Computed values

an optimally tuned hybrid (PBE-based, with a spin-orbit correction) run on rhombohedral (H₃O)₂Sr(SO₄)₂ in R3̄ finished: computed difference between the minimum direct gap and the fundamental gap with the optimally tuned hybrid functional = 0.08 eV
rev-vdW-DF2 run on AgCO3 in Pmn21 finished: magnetic moment = 0.0 Bohr magnetons per atom